Computed values

Ga2Al3As5 [Imm2], (100) surface, 8.1 Å film | PBE0@PBE (remark: doubtful: the k-points may have missed a band edge, or a crossing of bands) | electron affinity 3.51 eV
rhombohedral GaAlO3(11-20) [R3m], slab thickness = 7.7 Å | TPSS | electron affinity 4.42 eV
WMoSe4, sheet | DFT-PBEsol | electron affinity 3.69 eV
MnNiCl4, sheet | DFT-r2SCAN | electron affinity 4.97 eV